Relaxed structures from a DFT study of Sc at the Σ19 (116)[1-10] symmetric tilt grain boundary in bcc Mo

They can include metastable forms and reference structures, such as a clean host or a free molecule. Learned potentials proposed many of the starting structures, and made any amorphous part.

A periodic cell (Mo108Sc), relaxed in r2SCAN with the first 14 atoms held:
109
Lattice="4.4559 6.867 0 -4.4559 6.867 0 0 0 28.1963" pbc="T T T"
Mo 1.114 2.808 0.49
Mo -1.114 4.983 0.503
Mo 1.114 9.675 0.49
Mo -1.114 11.85 0.503
Mo -3.342 7.111 1.03
Mo 1.114 7.111 1.03
Mo -1.114 2.448 1.872
Mo -1.114 9.315 1.872
Mo -1.114 6.894 26.593
Mo 3.342 6.894 26.593
Mo 1.114 4.845 27.133
Mo 1.114 11.712 27.133
Mo -1.114 2.544 27.307
Mo -1.114 9.411 27.307
Mo 1.115 4.704 2.185
Mo 1.116 11.571 2.185
Mo -1.113 6.808 2.615
Mo 3.343 6.807 2.615
Mo 1.114 2.084 3.299
Mo 1.115 8.951 3.299
Mo -1.114 4.304 3.713
Mo -1.113 11.171 3.71
Mo -3.341 6.456 4.199
Mo 1.114 6.455 4.199
Mo -1.113 1.746 4.776
Mo -1.113 8.613 4.775
Mo 1.114 3.933 5.246
Mo 1.116 10.8 5.246
Mo -1.113 6.105 5.723
Mo 3.342 6.104 5.724
Mo -3.341 8.26 6.271
Mo 1.115 8.26 6.27
Mo -1.114 3.567 6.769
Mo -1.113 10.441 6.761
Mo -3.34 5.742 7.263
Mo 1.113 5.742 7.263
Mo -1.114 7.902 7.794
Mo 3.342 7.899 7.796
Mo 1.116 3.211 8.296
Mo 1.113 10.078 8.296
Mo -1.114 5.376 8.785
Mo 3.342 5.385 8.792
Mo -3.336 7.553 9.296
Mo 1.109 7.553 9.296
Mo -1.113 2.836 9.834
Mo -1.113 9.73 9.815
Mo 1.11 5.019 10.273
Mo 1.119 11.886 10.273
Mo -1.113 7.212 10.848
Mo 3.343 7.188 10.845
Mo 1.115 2.489 11.351
Mo 1.115 9.356 11.351
Mo -1.113 4.68 11.799
Mo -1.114 11.585 11.823
Mo -3.284 6.869 12.299
Mo 1.059 6.868 12.298
Mo -1.113 9.023 12.898
Mo -1.115 1.947 12.953
Mo 1.064 4.33 13.197
Mo 1.165 11.199 13.195
Mo 1.22 1.939 14.632
Mo -1.113 3.79 14.626
Sc -1.113 6.521 14.629
Mo 2.106 6.529 14.626
Mo 1.01 8.806 14.631
Mo -1.113 10.945 14.625
Mo 0.124 13.397 14.626
Mo 1.063 4.355 16.061
Mo 1.168 11.221 16.06
Mo -1.112 1.97 16.301
Mo -1.113 9.045 16.356
Mo -3.284 6.903 16.961
Mo 1.057 6.905 16.959
Mo -1.113 4.72 17.449
Mo -1.113 11.628 17.417
Mo 1.115 2.536 17.911
Mo 1.114 9.403 17.911
Mo 3.342 7.234 18.408
Mo -1.113 7.259 18.403
Mo 1.11 5.072 18.985
Mo 1.12 11.939 18.985
Mo -1.113 2.891 19.417
Mo -1.113 9.786 19.434
Mo -3.335 7.612 19.96
Mo 1.11 7.612 19.96
Mo -1.113 5.436 20.458
Mo 3.343 5.445 20.451
Mo 1.116 3.284 20.967
Mo 1.113 10.15 20.967
Mo -1.113 7.971 21.449
Mo 3.343 7.968 21.447
Mo -3.34 5.822 22.008
Mo 1.114 5.822 22.008
Mo -1.113 3.643 22.478
Mo -1.113 10.515 22.486
Mo -3.342 8.345 22.985
Mo 1.115 8.345 22.985
Mo -1.114 6.179 23.506
Mo 3.343 6.179 23.504
Mo 1.113 4.022 24.025
Mo 1.115 10.889 24.025
Mo -1.114 1.818 24.449
Mo -1.114 8.685 24.45
Mo -3.341 6.548 25.073
Mo 1.114 6.549 25.073
Mo -1.113 4.415 25.535
Mo -1.114 11.281 25.536
Mo 1.114 2.175 25.95
Mo 1.114 9.042 25.95

A periodic cell (Mo108), relaxed in r2SCAN with the first 14 atoms held:
108
Lattice="4.4559 6.867 0 -4.4559 6.867 0 0 0 28.1963" pbc="T T T"
Mo 1.114 2.808 0.49
Mo -1.114 4.983 0.503
Mo 1.114 9.675 0.49
Mo -1.114 11.85 0.503
Mo -3.342 7.111 1.03
Mo 1.114 7.111 1.03
Mo -1.114 2.448 1.872
Mo -1.114 9.315 1.872
Mo -1.114 6.894 26.593
Mo 3.342 6.894 26.593
Mo 1.114 4.845 27.133
Mo 1.114 11.712 27.133
Mo -1.114 2.544 27.307
Mo -1.114 9.411 27.307
Mo 1.115 4.703 2.186
Mo 1.115 11.569 2.187
Mo -1.113 6.807 2.617
Mo 3.343 6.807 2.62
Mo 1.115 2.083 3.303
Mo 1.114 8.949 3.303
Mo -1.114 4.301 3.715
Mo -1.114 11.169 3.715
Mo -3.342 6.453 4.203
Mo 1.114 6.452 4.203
Mo -1.114 1.743 4.781
Mo -1.114 8.611 4.777
Mo 1.115 3.929 5.25
Mo 1.115 10.795 5.25
Mo -1.113 6.099 5.724
Mo 3.342 6.1 5.731
Mo -3.342 8.254 6.278
Mo 1.116 8.254 6.278
Mo -1.113 3.562 6.773
Mo -1.113 10.436 6.769
Mo -3.342 5.736 7.271
Mo 1.115 5.736 7.271
Mo -1.113 7.896 7.795
Mo 3.343 7.892 7.809
Mo 1.116 3.204 8.303
Mo 1.114 10.071 8.303
Mo -1.113 5.372 8.776
Mo 3.343 5.383 8.802
Mo -3.341 7.545 9.311
Mo 1.115 7.545 9.31
Mo -1.113 2.823 9.841
Mo -1.112 9.719 9.825
Mo 1.113 5.01 10.28
Mo 1.118 11.877 10.28
Mo -1.112 7.196 10.836
Mo 3.344 7.18 10.884
Mo 1.115 2.461 11.361
Mo 1.117 9.328 11.361
Mo -1.112 4.668 11.758
Mo -1.112 11.576 11.822
Mo -3.257 6.858 12.327
Mo 1.031 6.856 12.326
Mo -1.112 8.972 12.91
Mo -1.114 2.046 13.023
Mo 1.08 4.287 13.184
Mo 1.149 11.155 13.184
Mo 1.177 1.954 14.636
Mo -1.113 4.172 14.623
Mo 2.115 6.525 14.627
Mo 1.054 8.822 14.637
Mo -1.113 10.924 14.623
Mo 0.114 13.392 14.627
Mo 1.078 4.32 16.072
Mo 1.153 11.187 16.071
Mo -1.113 2.079 16.228
Mo -1.113 9.005 16.349
Mo -3.26 6.9 16.935
Mo 1.034 6.901 16.935
Mo -1.114 11.625 17.417
Mo -1.113 4.72 17.487
Mo 1.113 2.517 17.903
Mo 1.116 9.385 17.903
Mo 3.342 7.235 18.368
Mo -1.113 7.253 18.414
Mo 1.111 5.071 18.978
Mo 1.119 11.937 18.978
Mo -1.112 2.885 19.41
Mo -1.113 9.782 19.425
Mo -3.341 7.609 19.948
Mo 1.116 7.61 19.947
Mo 3.343 5.449 20.44
Mo -1.113 5.439 20.467
Mo 1.115 3.283 20.961
Mo 1.114 10.15 20.961
Mo -1.113 7.971 21.447
Mo 3.343 7.966 21.434
Mo -3.342 5.822 22
Mo 1.116 5.822 22.001
Mo -1.113 3.641 22.474
Mo -1.113 10.515 22.479
Mo -3.342 8.344 22.979
Mo 1.116 8.344 22.979
Mo -1.113 6.178 23.505
Mo 3.343 6.179 23.498
Mo 1.114 4.021 24.021
Mo 1.115 10.888 24.021
Mo -1.113 1.818 24.445
Mo -1.113 8.685 24.448
Mo -3.341 6.548 25.069
Mo 1.115 6.548 25.069
Mo -1.113 4.414 25.532
Mo -1.113 11.282 25.532
Mo 1.115 2.175 25.947
Mo 1.114 9.043 25.947

A periodic cell (Mo107Sc), relaxed in r2SCAN with the first 14 atoms held:
108
Lattice="4.4559 6.867 0 -4.4559 6.867 0 0 0 28.1963" pbc="T T T"
Mo 1.114 2.808 0.49
Mo -1.114 4.983 0.503
Mo 1.114 9.675 0.49
Mo -1.114 11.85 0.503
Mo -3.342 7.111 1.03
Mo 1.114 7.111 1.03
Mo -1.114 2.448 1.872
Mo -1.114 9.315 1.872
Mo -1.114 6.894 26.593
Mo 3.342 6.894 26.593
Mo 1.114 4.845 27.133
Mo 1.114 11.712 27.133
Mo -1.114 2.544 27.307
Mo -1.114 9.411 27.307
Mo 1.115 4.704 2.2
Mo 1.115 11.57 2.2
Mo -1.114 6.809 2.637
Mo 3.342 6.809 2.638
Mo 1.115 2.086 3.317
Mo 1.113 8.953 3.317
Mo -1.114 4.301 3.733
Mo -1.114 11.168 3.735
Mo -3.342 6.455 4.226
Mo 1.114 6.456 4.226
Mo -1.113 1.747 4.805
Mo -1.113 8.613 4.802
Mo 1.116 3.933 5.278
Mo 1.114 10.8 5.278
Mo -1.113 6.105 5.762
Mo 3.343 6.105 5.763
Mo -3.342 8.26 6.309
Mo 1.115 8.26 6.309
Mo -1.113 3.569 6.806
Mo -1.114 10.435 6.812
Mo -3.342 5.741 7.307
Mo 1.115 5.741 7.307
Mo -1.113 7.896 7.849
Mo 3.342 7.896 7.855
Mo 1.114 3.207 8.344
Mo 1.115 10.074 8.344
Mo -1.113 5.38 8.84
Mo 3.343 5.379 8.842
Mo -3.345 7.548 9.368
Mo 1.119 7.548 9.368
Mo -1.113 2.848 9.871
Mo -1.113 9.71 9.896
Mo 1.121 5.045 10.333
Mo 1.109 11.911 10.333
Mo -1.113 7.184 10.927
Mo 3.343 7.2 10.957
Mo 1.123 2.47 11.415
Mo 1.108 9.337 11.415
Mo -1.113 4.688 11.836
Mo -1.113 11.574 11.846
Mo -3.302 6.862 12.474
Mo 1.076 6.863 12.475
Mo -1.113 2.112 12.962
Mo -1.114 8.884 13.018
Mo 1.132 4.356 13.228
Mo 1.096 11.221 13.228
Mo 1.078 1.871 14.612
Mo -1.113 4.063 14.597
Mo 1.153 8.74 14.614
Mo -1.113 10.753 14.607
Sc 3.343 6.551 14.661
Mo -1.113 6.605 15.094
Mo 1.12 4.418 15.991
Mo 1.11 11.286 15.99
Mo -1.114 2.163 16.3
Mo -1.112 8.999 16.324
Mo -3.306 6.915 16.786
Mo 1.078 6.915 16.786
Mo -1.113 4.739 17.422
Mo -1.113 11.638 17.401
Mo 1.113 2.554 17.849
Mo 1.116 9.421 17.849
Mo -1.114 7.257 18.325
Mo 3.342 7.272 18.314
Mo 1.118 5.111 18.917
Mo 1.113 11.978 18.917
Mo -1.113 2.926 19.39
Mo -1.113 9.795 19.376
Mo -3.346 7.627 19.886
Mo 1.121 7.627 19.886
Mo -1.113 5.466 20.411
Mo 3.343 5.463 20.413
Mo 1.113 3.296 20.922
Mo 1.116 10.163 20.923
Mo -1.113 7.984 21.405
Mo 3.342 7.985 21.405
Mo -3.342 5.837 21.965
Mo 1.116 5.837 21.965
Mo -1.113 10.528 22.447
Mo -1.113 3.66 22.45
Mo -3.34 8.358 22.949
Mo 1.114 8.358 22.95
Mo -1.113 6.192 23.476
Mo 3.343 6.192 23.476
Mo 1.115 4.032 23.999
Mo 1.114 10.899 23.999
Mo -1.113 1.827 24.427
Mo -1.113 8.695 24.428
Mo -3.341 6.555 25.05
Mo 1.115 6.555 25.05
Mo -1.113 4.42 25.523
Mo -1.113 11.287 25.522
Mo 1.115 2.179 25.933
Mo 1.114 9.046 25.934

A periodic cell (Mo107Sc), relaxed in r2SCAN with the first 14 atoms held:
108
Lattice="4.4559 6.867 0 -4.4559 6.867 0 0 0 28.1963" pbc="T T T"
Mo 1.114 2.808 0.49
Mo -1.114 4.983 0.503
Mo 1.114 9.675 0.49
Mo -1.114 11.85 0.503
Mo -3.342 7.111 1.03
Mo 1.114 7.111 1.03
Mo -1.114 2.448 1.872
Mo -1.114 9.315 1.872
Mo -1.114 6.894 26.593
Mo 3.342 6.894 26.593
Mo 1.114 4.845 27.133
Mo 1.114 11.712 27.133
Mo -1.114 2.544 27.307
Mo -1.114 9.411 27.307
Mo 1.114 4.685 2.202
Mo 1.114 11.552 2.201
Mo -1.114 6.787 2.632
Mo 3.341 6.787 2.633
Mo 1.114 2.048 3.313
Mo 1.114 8.915 3.316
Mo -1.114 4.263 3.734
Mo -1.115 11.13 3.734
Mo -3.342 6.408 4.226
Mo 1.113 6.408 4.226
Mo -1.114 8.554 4.792
Mo 3.343 8.553 4.792
Mo 1.114 3.865 5.277
Mo 1.114 10.731 5.274
Mo -1.112 6.032 5.753
Mo 3.34 6.032 5.753
Mo -3.342 8.171 6.311
Mo 1.114 8.172 6.313
Mo -1.116 3.479 6.801
Mo -1.112 10.346 6.801
Mo -3.342 5.645 7.304
Mo 1.114 5.642 7.304
Mo -1.107 7.796 7.835
Mo 3.336 7.796 7.835
Mo 1.114 3.094 8.343
Mo 1.114 9.961 8.332
Mo -1.111 5.268 8.809
Mo 3.339 5.269 8.809
Mo -3.341 7.405 9.372
Mo 1.115 7.42 9.395
Mo -1.118 2.7 9.87
Mo -1.108 9.567 9.869
Mo 1.115 4.907 10.325
Mo 1.114 11.75 10.304
Mo -1.14 7.043 10.922
Mo 3.37 7.043 10.921
Mo 1.114 2.247 11.374
Mo 1.115 9.151 11.427
Mo -1.111 4.546 11.748
Mo -1.116 11.411 11.747
Mo -3.342 6.702 12.555
Sc 1.115 6.595 13.05
Mo -1.166 1.926 13.078
Mo 1.114 3.935 13.12
Mo -1.062 8.792 13.08
Mo 1.114 11.039 13.148
Mo -1.084 4.261 14.514
Mo -1.142 11.13 14.514
Mo 1.115 1.957 14.644
Mo 1.114 8.945 14.736
Mo -1.165 6.778 15.226
Mo 3.392 6.778 15.226
Mo 1.115 4.605 15.896
Mo 1.115 11.439 15.914
Mo -1.101 2.353 16.302
Mo -1.126 9.22 16.302
Mo 1.114 7.096 16.746
Mo -3.342 7.07 16.779
Mo -1.106 4.922 17.398
Mo -1.123 11.789 17.398
Mo 1.114 2.71 17.823
Mo 1.114 9.585 17.854
Mo -1.11 7.415 18.345
Mo 3.336 7.415 18.344
Mo -3.342 5.24 18.89
Mo 1.113 5.24 18.886
Mo -1.115 3.058 19.378
Mo -1.113 9.925 19.378
Mo -3.342 7.744 19.873
Mo 1.114 7.745 19.867
Mo -1.113 5.582 20.412
Mo 3.341 5.581 20.412
Mo 1.114 3.403 20.911
Mo 1.114 10.271 20.919
Mo -1.114 8.091 21.412
Mo 3.341 8.091 21.411
Mo -3.342 5.929 21.957
Mo 1.114 5.93 21.955
Mo -1.112 3.748 22.445
Mo -1.115 10.615 22.445
Mo -3.341 8.435 22.94
Mo 1.114 8.435 22.937
Mo -1.114 6.258 23.477
Mo 3.343 6.259 23.477
Mo 1.115 4.091 23.994
Mo 1.114 10.958 23.997
Mo -1.113 1.881 24.427
Mo -1.115 8.748 24.427
Mo 1.114 6.595 25.049
Mo -3.342 6.595 25.05
Mo -1.114 4.455 25.524
Mo -1.114 11.321 25.524
Mo 1.113 2.212 25.926
Mo 1.114 9.078 25.926

A periodic cell (Mo107Sc), relaxed in r2SCAN with the first 14 atoms held:
108
Lattice="4.4559 6.867 0 -4.4559 6.867 0 0 0 28.1963" pbc="T T T"
Mo 1.114 2.808 0.49
Mo -1.114 4.983 0.503
Mo 1.114 9.675 0.49
Mo -1.114 11.85 0.503
Mo -3.342 7.111 1.03
Mo 1.114 7.111 1.03
Mo -1.114 2.448 1.872
Mo -1.114 9.315 1.872
Mo -1.114 6.894 26.593
Mo 3.342 6.894 26.593
Mo 1.114 4.845 27.133
Mo 1.114 11.712 27.133
Mo -1.114 2.544 27.307
Mo -1.114 9.411 27.307
Mo 1.114 4.721 2.197
Mo 1.114 11.588 2.199
Mo -1.115 6.834 2.634
Mo 3.342 6.834 2.633
Mo 1.114 2.128 3.326
Mo 1.114 8.995 3.326
Mo -1.115 4.349 3.729
Mo -1.114 11.216 3.729
Mo -3.343 6.509 4.229
Mo 1.113 6.509 4.229
Mo -1.115 1.813 4.803
Mo -1.114 8.681 4.803
Mo 1.114 4.005 5.279
Mo 1.114 10.871 5.283
Mo -1.114 6.183 5.757
Mo 3.342 6.184 5.757
Mo -3.342 8.349 6.322
Mo 1.114 8.349 6.32
Mo -1.116 3.671 6.804
Mo -1.112 10.538 6.805
Mo -3.342 5.848 7.321
Mo 1.114 5.846 7.319
Mo -1.114 8.019 7.836
Mo 3.342 8.019 7.837
Mo 1.114 3.329 8.346
Mo 1.114 10.194 8.356
Mo -1.115 5.515 8.834
Mo 3.343 5.515 8.834
Mo -3.341 7.677 9.394
Mo 1.115 7.677 9.388
Mo -1.113 2.993 9.874
Mo -1.114 9.86 9.874
Mo -3.341 5.177 10.372
Mo 1.115 5.177 10.368
Mo -1.117 7.355 10.912
Mo 3.348 7.355 10.912
Mo 1.115 2.655 11.407
Mo 1.115 9.514 11.441
Mo -1.123 4.866 11.848
Mo -1.104 11.732 11.848
Mo -3.341 7.047 12.523
Mo 1.115 7.016 12.487
Mo -1.128 2.298 12.953
Mo -1.099 9.164 12.953
Mo 1.115 4.515 13.329
Mo 1.115 11.423 13.352
Mo -1.052 6.74 14.041
Mo 3.283 6.74 14.041
Mo 1.115 2.067 14.534
Mo -1.148 4.216 14.726
Mo 1.114 8.796 14.657
Mo -1.079 11.085 14.725
Mo 1.114 4.253 16.092
Mo 1.114 10.846 16.131
Mo -1.054 1.969 16.195
Sc -3.342 6.637 16.225
Mo -1.173 8.836 16.194
Mo 1.114 6.772 16.738
Mo -1.115 4.628 17.489
Mo -1.115 11.493 17.49
Mo 1.113 2.37 17.834
Mo 1.114 9.198 17.904
Mo -1.091 7.123 18.337
Mo 3.318 7.123 18.337
Mo 1.113 11.853 18.935
Mo 1.114 4.968 18.954
Mo -1.107 2.785 19.384
Mo -1.122 9.652 19.385
Mo -3.342 7.503 19.868
Mo 1.113 7.494 19.896
Mo -1.117 5.355 20.433
Mo 3.345 5.355 20.433
Mo 1.114 3.196 20.933
Mo 1.114 10.061 20.925
Mo -1.121 7.889 21.411
Mo 3.349 7.89 21.411
Mo -3.342 5.745 21.972
Mo 1.114 5.748 21.971
Mo -1.116 10.441 22.45
Mo -1.111 3.574 22.45
Mo -3.342 8.276 22.948
Mo 1.114 8.276 22.952
Mo -1.116 6.125 23.481
Mo 3.344 6.125 23.482
Mo 1.115 3.971 24.003
Mo 1.114 10.838 24
Mo -1.113 1.774 24.435
Mo -1.114 8.642 24.435
Mo -3.342 6.517 25.047
Mo 1.115 6.517 25.047
Mo -1.114 4.388 25.517
Mo -1.113 11.254 25.517
Mo 1.115 2.148 25.934
Mo 1.115 9.015 25.939

A periodic cell (Mo107Sc), relaxed in r2SCAN with the first 14 atoms held:
108
Lattice="4.4559 6.867 0 -4.4559 6.867 0 0 0 28.1963" pbc="T T T"
Mo 1.114 2.808 0.49
Mo -1.114 4.983 0.503
Mo 1.114 9.675 0.49
Mo -1.114 11.85 0.503
Mo -3.342 7.111 1.03
Mo 1.114 7.111 1.03
Mo -1.114 2.448 1.872
Mo -1.114 9.315 1.872
Mo -1.114 6.894 26.593
Mo 3.342 6.894 26.593
Mo 1.114 4.845 27.133
Mo 1.114 11.712 27.133
Mo -1.114 2.544 27.307
Mo -1.114 9.411 27.307
Mo 1.114 4.666 2.208
Mo 1.115 11.533 2.208
Mo -1.114 6.766 2.628
Mo 3.342 6.766 2.627
Mo 1.115 2.012 3.305
Mo 1.114 8.879 3.305
Mo -1.114 4.223 3.737
Mo -1.114 11.09 3.733
Mo -3.34 6.362 4.223
Mo 1.112 6.361 4.223
Mo -1.113 8.492 4.791
Mo 3.342 8.492 4.785
Mo 1.117 3.799 5.277
Mo 1.112 10.666 5.276
Mo -1.113 5.965 5.744
Mo 3.342 5.966 5.747
Mo -3.334 8.098 6.304
Mo 1.108 8.099 6.305
Mo -1.113 3.401 6.798
Mo -1.114 10.27 6.793
Mo -3.34 5.554 7.294
Mo 1.112 5.553 7.294
Mo 3.343 7.687 7.817
Mo -1.113 7.692 7.852
Mo 1.124 2.976 8.338
Mo 1.106 9.843 8.338
Mo -1.113 5.164 8.791
Mo 3.342 5.152 8.777
Mo -3.358 7.297 9.36
Mo 1.132 7.296 9.36
Mo -1.114 2.51 9.808
Mo -1.112 9.418 9.889
Mo 1.117 4.799 10.261
Mo 1.112 11.668 10.262
Mo 3.341 6.921 10.942
Sc -1.112 6.761 11.426
Mo 1.176 2.072 11.487
Mo 1.053 8.94 11.486
Mo -1.113 4.11 11.614
Mo -1.114 11.293 11.671
Mo -1.114 1.918 13.01
Mo 1.082 4.159 13.017
Mo 1.145 11.024 13.017
Mo -1.114 8.929 13.171
Mo -3.425 6.692 13.638
Mo 1.196 6.692 13.639
Mo -1.114 4.485 14.392
Mo -1.114 11.295 14.424
Mo 1.096 2.211 14.762
Mo 1.131 9.078 14.762
Mo 3.341 6.933 15.225
Mo -1.115 6.969 15.184
Mo 1.101 4.768 15.883
Mo 1.126 11.636 15.883
Mo -1.115 2.546 16.28
Mo -1.114 9.421 16.316
Mo -3.337 7.252 16.801
Mo 1.107 7.252 16.801
Mo -1.115 5.07 17.358
Mo -1.114 11.935 17.364
Mo 1.113 2.877 17.848
Mo 1.114 9.744 17.848
Mo -1.115 7.558 18.322
Mo 3.341 7.558 18.329
Mo -3.341 5.386 18.887
Mo 1.112 5.386 18.887
Mo -1.114 3.193 19.366
Mo -1.115 10.062 19.377
Mo -3.343 7.878 19.888
Mo 1.114 7.878 19.888
Mo -1.114 5.7 20.401
Mo 3.342 5.697 20.402
Mo 1.112 3.517 20.92
Mo 1.115 10.384 20.92
Mo -1.114 8.192 21.4
Mo 3.341 8.192 21.403
Mo -3.342 6.022 21.959
Mo 1.114 6.022 21.959
Mo -1.114 3.833 22.44
Mo -1.114 10.7 22.444
Mo -3.342 8.514 22.943
Mo 1.115 8.513 22.943
Mo -1.114 6.327 23.476
Mo 3.342 6.326 23.477
Mo 1.114 4.153 23.998
Mo 1.114 11.02 23.997
Mo -1.114 1.936 24.421
Mo -1.114 8.802 24.422
Mo -3.342 6.632 25.058
Mo 1.114 6.633 25.058
Mo -1.114 4.484 25.524
Mo -1.114 11.351 25.526
Mo 1.114 2.239 25.928
Mo 1.115 9.107 25.927

A periodic cell (Mo107Sc), relaxed in r2SCAN with the first 14 atoms held:
108
Lattice="4.4559 6.867 0 -4.4559 6.867 0 0 0 28.1963" pbc="T T T"
Mo 1.114 2.808 0.49
Mo -1.114 4.983 0.503
Mo 1.114 9.675 0.49
Mo -1.114 11.85 0.503
Mo -3.342 7.111 1.03
Mo 1.114 7.111 1.03
Mo -1.114 2.448 1.872
Mo -1.114 9.315 1.872
Mo -1.114 6.894 26.593
Mo 3.342 6.894 26.593
Mo 1.114 4.845 27.133
Mo 1.114 11.712 27.133
Mo -1.114 2.544 27.307
Mo -1.114 9.411 27.307
Mo 1.114 4.705 2.196
Mo 1.114 11.571 2.196
Mo -1.114 6.81 2.632
Mo 3.341 6.81 2.633
Mo 1.114 2.088 3.312
Mo 1.114 8.954 3.314
Mo -1.115 4.304 3.727
Mo -1.114 11.171 3.727
Mo -3.343 6.458 4.219
Mo 1.113 6.457 4.216
Mo -1.115 1.749 4.797
Mo -1.113 8.616 4.797
Mo 1.114 3.936 5.271
Mo 1.114 10.803 5.269
Mo -1.113 6.11 5.754
Mo 3.341 6.11 5.754
Mo -3.342 8.266 6.295
Mo 1.114 8.266 6.303
Mo -1.114 3.574 6.796
Mo -1.114 10.441 6.796
Mo -3.343 5.744 7.296
Mo 1.114 5.747 7.294
Mo -1.115 7.9 7.838
Mo 3.343 7.9 7.838
Mo 1.114 3.212 8.331
Mo 1.114 10.076 8.336
Mo -1.111 5.385 8.829
Mo 3.339 5.384 8.828
Mo -3.342 7.558 9.331
Mo 1.114 7.553 9.36
Mo -1.11 2.857 9.864
Mo -1.118 9.724 9.864
Mo 1.114 5.045 10.318
Mo 1.114 11.929 10.328
Mo -1.096 7.196 10.908
Mo 3.324 7.195 10.908
Mo 1.115 2.467 11.404
Mo 1.115 9.357 11.425
Mo -1.106 4.709 11.831
Mo -1.123 11.575 11.831
Mo -3.343 6.822 12.344
Mo 1.114 6.833 12.472
Mo -1.174 2.044 12.952
Mo -1.054 8.91 12.953
Mo 1.114 4.368 13.221
Mo 1.114 11.252 13.232
Sc 1.114 1.75 14.604
Mo -1.103 4.002 14.599
Mo 1.115 8.728 14.578
Mo -1.125 10.869 14.599
Mo -1.084 6.575 15.139
Mo 3.312 6.575 15.137
Mo 1.114 4.402 15.99
Mo 1.114 11.259 15.972
Mo -1.151 2.121 16.343
Mo -1.077 8.988 16.343
Mo -3.342 6.859 16.849
Mo 1.113 6.869 16.755
Mo -1.106 4.731 17.436
Mo -1.123 11.599 17.437
Mo 1.114 9.408 17.841
Mo 1.114 2.528 17.864
Mo -1.101 7.245 18.351
Mo 3.329 7.245 18.351
Mo 1.115 5.091 18.934
Mo 1.114 11.967 18.913
Mo -1.113 2.916 19.408
Mo -1.114 9.783 19.408
Mo -3.341 7.612 19.903
Mo 1.115 7.606 19.88
Mo -1.113 5.454 20.428
Mo 3.341 5.454 20.428
Mo 1.114 3.283 20.934
Mo 1.114 10.147 20.927
Mo -1.115 7.976 21.423
Mo 3.344 7.976 21.423
Mo -3.341 5.825 21.969
Mo 1.114 5.829 21.974
Mo -1.113 3.655 22.464
Mo -1.114 10.522 22.464
Mo -3.342 8.35 22.957
Mo 1.114 8.35 22.951
Mo -1.113 6.186 23.483
Mo 3.342 6.186 23.483
Mo 1.114 4.026 24.004
Mo 1.115 10.893 24.006
Mo -1.115 1.822 24.436
Mo -1.112 8.689 24.436
Mo -3.341 6.552 25.053
Mo 1.115 6.551 25.054
Mo -1.114 4.419 25.529
Mo -1.112 11.286 25.53
Mo 1.114 2.178 25.936
Mo 1.114 9.043 25.934

A periodic cell (Mo107Sc), relaxed in r2SCAN with the first 14 atoms held:
108
Lattice="4.4559 6.867 0 -4.4559 6.867 0 0 0 28.1963" pbc="T T T"
Mo 1.114 2.808 0.49
Mo -1.114 4.983 0.503
Mo 1.114 9.675 0.49
Mo -1.114 11.85 0.503
Mo -3.342 7.111 1.03
Mo 1.114 7.111 1.03
Mo -1.114 2.448 1.872
Mo -1.114 9.315 1.872
Mo -1.114 6.894 26.593
Mo 3.342 6.894 26.593
Mo 1.114 4.845 27.133
Mo 1.114 11.712 27.133
Mo -1.114 2.544 27.307
Mo -1.114 9.411 27.307
Mo 1.114 4.688 2.2
Mo 1.113 11.555 2.2
Mo -1.114 6.789 2.637
Mo 3.341 6.789 2.634
Mo 1.114 2.05 3.311
Mo 1.113 8.918 3.311
Mo -1.114 4.265 3.734
Mo -1.114 11.132 3.734
Mo -3.343 6.412 4.223
Mo 1.113 6.412 4.223
Mo -1.114 8.559 4.798
Mo 3.342 8.558 4.798
Mo 1.112 3.873 5.273
Mo 1.116 10.74 5.273
Mo -1.114 6.04 5.759
Mo 3.342 6.039 5.755
Mo -3.343 8.184 6.306
Mo 1.114 8.184 6.306
Mo -1.114 3.487 6.804
Mo -1.114 10.352 6.803
Mo -3.343 5.655 7.294
Mo 1.115 5.655 7.294
Mo -1.114 7.795 7.849
Mo 3.342 7.799 7.851
Mo 1.115 3.1 8.333
Mo 1.112 9.967 8.333
Mo -1.114 5.273 8.823
Mo 3.342 5.278 8.814
Mo -3.34 7.43 9.373
Mo 1.113 7.43 9.373
Mo -1.113 2.711 9.877
Mo -1.114 9.581 9.867
Mo 1.117 4.929 10.293
Mo 1.112 11.796 10.293
Mo 3.343 7.047 10.957
Mo -1.113 7.058 10.961
Mo 1.101 2.294 11.409
Mo 1.128 9.161 11.409
Mo -1.114 11.379 11.744
Mo -1.114 4.555 11.778
Mo -3.373 6.707 12.529
Mo 1.145 6.706 12.528
Mo -1.114 8.807 13.045
Mo -1.115 1.938 13.09
Mo 1.06 4.167 13.132
Mo 1.167 11.034 13.132
Sc -1.114 11.199 14.491
Mo 1.146 1.992 14.647
Mo -1.114 4.201 14.553
Mo 1.082 8.859 14.646
Mo -1.115 6.743 15.164
Mo 3.34 6.889 15.27
Mo 1.056 4.557 15.955
Mo 1.171 11.423 15.955
Mo -1.115 2.292 16.314
Mo -1.115 9.163 16.306
Mo -3.339 7.055 16.764
Mo 1.109 7.055 16.764
Mo -1.115 4.907 17.406
Mo -1.115 11.756 17.38
Mo 1.109 2.685 17.841
Mo 1.117 9.551 17.841
Mo -1.116 7.4 18.314
Mo 3.341 7.389 18.365
Mo -3.346 5.228 18.912
Mo 1.115 5.228 18.911
Mo -1.115 3.036 19.377
Mo -1.115 9.913 19.392
Mo -3.34 7.728 19.867
Mo 1.111 7.728 19.868
Mo -1.114 5.562 20.416
Mo 3.341 5.565 20.407
Mo 1.117 3.388 20.918
Mo 1.11 10.255 20.918
Mo -1.114 8.073 21.403
Mo 3.341 8.078 21.415
Mo -3.345 5.917 21.964
Mo 1.116 5.916 21.964
Mo -1.114 3.736 22.447
Mo -1.114 10.602 22.451
Mo -3.341 8.423 22.939
Mo 1.114 8.423 22.939
Mo 3.342 6.248 23.475
Mo -1.113 6.25 23.48
Mo 1.113 4.082 23.997
Mo 1.115 10.95 23.997
Mo -1.114 1.874 24.429
Mo -1.114 8.741 24.425
Mo -3.34 6.589 25.052
Mo 1.113 6.589 25.052
Mo -1.113 4.449 25.524
Mo -1.113 11.317 25.526
Mo 1.114 2.207 25.927
Mo 1.114 9.074 25.928
